[rev-vdW-DF2] CH3O coadsorbed with acac on Mo(321) (acac preadsorbed at 1.8 nm⁻²), 1.67 nm² cell, acac: acetylacetonate (remark: this method missed its lab check on clean surfaces; the layer has a lower arrangement that the search missed; the clean surface's cell may differ in width): change in adsorption energy from the clean surface (positive if weaker) = -0.02 eV
[optB88-vdW//rev-vdW-DF2] N2 adsorbed on Ru(0001) precovered with 2,4-dimethylpentadienyl at 1.3 per nm², 1.59 nm² cell, dmpd: 2,4-dimethylpentadienyl (remark: the same calculation in rev-vdW-DF2 missed its lab check on clean surfaces; the clean surface's cell may differ in width): change in adsorption energy from the clean surface (positive if weaker) = 0.00 eV